Calculated properties

r²SCAN gives Sc at the Σ11 (113) symmetric tilt boundary about [1-10] in fcc Ir (on Ir sites, solute coverage 2.72 atoms/nm²) a closest Sc-Ir approach of 2.72 angstrom, a Sc solute Bader net charge of 1.64 e and an expansion normal to the boundary relative to the clean boundary of 0.06 angstrom.